| Crystal | Space group | Case | Theory | Remark | Result | experimental value |
|---|---|---|---|---|---|---|
| AgNiS₂ | No. 194 | +0.75% (0001) biaxial strain | PBEsol | - | R(589 nm) 51.04 %; n(589 nm) 2.777; optical constant k at λ = 589 nm 2.902; n(193 nm) 1.532; optical constant k at λ = 193 nm 0.955 | - |
| MnO₂Pt | No. 166 | - | r2SCAN | - | density 10.10 g/cm^3; mean NN distance 2.001 Å; a-axis lattice constant 2.972 Å; c-axis lattice parameter 18.18 Å; average distance from the Mn site to its 6 nearest neighbors 2.000 Å | - |
| Ba₆Bi₃O₂ | No. 139 | - | LDA | - | near-Fermi-level density of states (DOS, window half-width ≈ 0.4 eV) 0.622 states/eV per atom | - |
| Bi₄Ge₃O₁₂ | No. 139 | ε = +4.5% along [110], all other strain components zero | HSE06+D3(BJ) | - | calculated electronic band gap 2.30 eV | unstrained Bi4Ge3O12 (eulytite, I-43d): band gap 4.1 eV (298 K, approximate) |
| InNiY | No. 189 | - | PBEsol+DMFT | - | maximum PM-phase persistent d-shell moment 0.060 Bohr magnetons; largest instantaneous d-shell magnetic moment 0.998 Bohr magnetons; quasiparticle mass enhancement 1.106 | - |
| Ti3TaC3 | Cmcm | - | BLYP | - | near-Fermi-level density of states (DOS, window half-width ≈ 0.4 eV) 0.379 states/eV per atom | - |
| Se₈TiV₂Zr | No. 10 | P = 1 GPa | PBEsol+DMFT | - | maximum PM-phase persistent d-shell moment 0.907 Bohr magnetons; largest instantaneous d-shell magnetic moment 1.991 Bohr magnetons; quasiparticle mass enhancement 1.813 | - |
| CTi₂Zr | No. 194 | - | PET-OMat-S (machine-learned potential) | - | mean atomic volume 15.7 Å^3/atom | - |
| Cd₃SeTe₄Zn₂ | No. 8 | - | HSE06 | - | shortest center-to-vertex distance in the Zn coordination polyhedron 2.494 Å; longest Zn–X distance (X = first-shell neighbor) 2.691 Å | - |
| Pt₄Ti₃ | No. 139 | - | PBEsol | - | K0 196 GPa | - |
| CuNiTi₄ | No. 123 | P = 4 GPa | r2SCAN | - | near-Fermi-level density of states (DOS, window half-width ≈ 0.2 eV) 0.603 states/eV per atom | - |
| NiPd₂ | No. 139 | magnetic ordering: ferromagnetic | HSE06 | doubtful: the run may have ended in a false, metastable or unconverged electronic or spin state | near-Fermi-level density of states (DOS, window half-width ≈ 0.4 eV) 0.312 states/eV per atom; spin polarization around the Fermi energy -34.88 %; maximum spin magnetic moment on a single atom 1.322 Bohr magnetons | - |
| Se₂Te₂VW | No. 187 | - | PBEsol | - | net magnetization 0.16 μB/atom | - |
| N₂OS₃ | No. 9 | - | HSEsol | - | calculated smallest direct gap 3.167 eV | - |
| CsH₄RbSr | No. 63 | in the unit cell of CsRbCaH₄ | r²SCAN0 | - | calculated electronic band gap 4.81 eV | - |
| Al₁₀MgO₁₆ | No. 160 | uniaxial [11̄00] strain of -1.6% | HSE06 | - | calculated electronic band gap 6.64 eV | - |
| Y3Co2In3 | P-62m | - | HISS | - | mean atomic volume 21.7 Å^3/atom | - |
| Ag₃Au₃In₅Pd | No. 156 | - | PET-OMat-S (machine-learned potential) | - | ΔHf -0.09 eV atom⁻¹ | - |
| YZnAl | P63/mmc | -3.6% biaxial strain in the (0001) plane | PBEsol | doubtful: the average over energy may be far from the value at the Fermi level itself, and can even change the other way | near-Fermi-level density of states (DOS, window half-width ≈ 0.2 eV) 0.575 states/eV per atom | - |
| BiSY | No. 129 | - | rev-vdW-DF2 | - | near-Fermi-level density of states (DOS, window half-width ≈ 0.4 eV) 0.130 states/eV per atom | - |
| NbS₈Ta₅ | No. 6 | P = 4.5 GPa | r2SCAN | - | near-Fermi-level density of states (DOS, window half-width ≈ 0.4 eV) 0.363 states/eV per atom | - |
| HfNb₂O₈Ti | No. 10 | - | r2SCAN | - | net magnetization 0.16 μB/atom | - |
| Ga5AlN2As4 | Cm | -3% uniaxial strain along [001] | PBEsol | doubtful: the average over energy may be far from the value at the Fermi level itself, and can even change the other way | near-Fermi-level density of states (DOS, window half-width ≈ 0.4 eV) 0.047 states/eV per atom | - |
| AlMo₆Si | No. 123 | in the unit cell of Fe₆AlSi | LAK | - | near-Fermi-level density of states (DOS, window half-width ≈ 0.2 eV) 0.604 states/eV per atom | - |